First-principles data

BiTa7O19 in P-6c2 | HSE06 | optical permittivity ε_opt 5.00 | optical index n 2.24 | optical anisotropy Δn 0.054 | normal-incidence reflectivity from ε∞ 0.146 | electronic dipole polarizability 45.9 Å³ per formula unit
Cu2HgSiSe3S in Cm | r²SCAN | average electronic dielectric constant 10.46
FeGa2S4 in I-42m | r2SCAN and HSE06 | static dielectric constant ε0 8.2
Rb2Ge2S5 in C2/c | r2SCAN+rVV10 | rms atomic displacement of rubidium per Cartesian direction at 0 K 0.059 Å | rms atomic displacement of germanium per Cartesian direction at 0 K 0.046 Å | rms atomic displacement of sulfur per Cartesian direction at 0 K 0.062 Å